Calculated properties

formula	symmetry	method	result	experiment
Pb3Se2Br2	C2/m	r2SCAN+rVV10	energy above hull 42 meV/atom; cohesive energy 3.32 eV/atom; density 6.75 g/cm³; formation energy with spin-orbit coupling -0.693 eV/atom	Pb3Se2Br2 (cubic): density 7.707 g/cm³ (X-ray density)
NaAl(SO4)2	C2/m	r2SCAN	bulk over shear modulus 1.36; longitudinal sound speed 5.93 km/s; transverse sound speed 3.62 km/s; mean sound speed 3.99 km/s; Debye temperature 525 K; minimum lattice thermal conductivity 1.4 W/(m K)	-
Mg4Pt2Au	R-3m	r2SCAN	permittivity at 633 nm (ε1) -15; permittivity at 633 nm (ε2) 17	-
Cs₂Cu₃VF₁₂ (cesium copper vanadium fluoride)	C2/m, monoclinic	HSE06	computed least direct gap 3.36 eV	-